Calculations on the (112̄0) face of ScY₂AlO₆ [#187] (film thickness 5.3 Å) with DFT-r2SCAN yield an IP of 5.0 eV.